CuAu-ordered GaAlAs2 [P-4m2], Br on As's site, an ordered alloy | r2SCAN | Bader charge on Br for defect charge state q = +2: -0.78 e | Bader charge on Br for defect charge state q = +1: -0.82 e | Bader charge on Br for defect charge state q = 0: -0.83 e